First-principles data

formula & space group & measured & functional & remark & E_f [eV atom⁻¹] \\
\hline
FeNi3 & I4/mmm & - & r2SCAN+rVV10 & - & -0.1 \\
NbSiC2 & P3m1 & - & SevenNet-l3i5 (machine-learned potential) & - & 0.0 \\
MnCo2InN & P4/mmm & - & DFT-r2SCAN & doubtful & -0.1 \\
CsLaSi2O6 & P4/mmm & - & DFT-PBEsol & - & -2.5 \\
U2Pd2Sn & P4/mbm & - & DFT-HSE06 & doubtful: it includes the strain energy of another functional's geometry & -0.8 \\
Mg3In2Pb3 & Immm & - & PET-OMAD-S (machine-learned potential) & - & 0.0 \\
BaPdAgGa & R3m & - & DFT-r2SCAN & - & -0.5 \\
Li3ClI2 & Imm2 & - & MACE-MPA-0 (machine-learned potential) & - & -1.5 \\
SrMgZnSb2 & Cmc21 & - & DFT-PBEsol & - & -0.6 \\
MgCd3S3Se & Fmmm & - & DFT-HSE06 & - & -0.8 \\
Pb2GeHgTe4 & Cmmm & - & DFT (LDA) & - & -0.2 \\
Hg3ZnSTe3 & R3m & - & DFT-PBEsol & - & -0.2 \\
Sn5PbSe8 & C2/m & - & r2SCAN+rVV10 & - & -0.4 \\
NiAgMn3 & Cm & - & DFT-PBEsol & - & 0.4 \\
H4Hg2As2BrCl & Pmm2 & - & DFT (LDA) & doubtful: it includes the strain energy of another functional's geometry & -0.2 \\
PbGeTe6 & P4/mmm & - & MACE-MPA-0 (machine-learned potential) & - & -0.1 \\
HfZr2S3Se3 & R3 & - & r2SCAN+D3(BJ) & - & -1.7 \\
cubic ScPb2TaO6 & Fm-3m & - & DFT-r2SCAN & - & -2.6 \\
Ag2ZnSiSSe3 & Cm & - & DFT-HSE06 & doubtful: it includes the strain energy of another functional's geometry & -0.5 \\
CsNbO3 & R3m & - & mBEEF & - & -2.6 \\
Cs3Rb2AuSbAs & R3m & - & DFT-HSE06 & - & -0.5 \\
Co2PtNi2Al5 & I4mm & - & DFT-r2SCAN & - & -0.7 \\
Ir4BSi & C2/m & - & RPA@r2SCAN & - & -0.2 \\
alpha-ZrSi & - & formation enthalpy -37 kcal/mol (FeB type, 298 K) & MACE-MPA-0 (machine-learned potential) & - & -0.9 \\